{"compound": "InSb2Te4", "space_group": "R-3m", "system": "freestanding sheet, 1 monolayer", "method": "rev-vdW-DF2", "remark": "doubtful", "average DOS within approximately ±0.2 eV of the Fermi level [states/eV per atom]": 0.542}